DFT results

low-density a-InGaZnO₄ (ρ = 4.75 g/cm³), Zn atom (bonded to 4 O; 3.86 Å from the defect) at an O vacancy (charge +2; the missing O was bonded to 3 In and 1 Ga; nearest metals In at 2.4 Å, In at 2.6 Å, Ga at 2.7 Å, In at 3.0 Å and Zn at 3.6 Å) by HSE06 on r²SCAN geometries (remark: such values missed their lab check; a learned potential made the glass; the structure isn't a minimum in HSE06; includes a lasting rearrangement of the glass) -> ⁶⁷Zn C_Q -23.8 MHz
amorphous SiO₂ with 4.1×10¹⁴ OH/cm², reaction [C4H9O3P]H* + MoOCl4 → [C4H9O3P]MoOCl3* + HCl at a full inhibitor layer of butylphosphonic acid (bound by BuPO3H2 + OH* → PC4H10O3* + H2O; 3.4 per nm²), cell footprint 1.45 nm² by HSE06-D3(BJ)//r²SCAN+rVV10 (remark: not checked against measurements; an unconfirmed saddle; one patch of a glass that a learned potential made; the slab has a lower form) -> ETS relative to the separated reactants 0.21 eV, ETS − EIS, with the adsorbed state as initial state (IS) 1.17 eV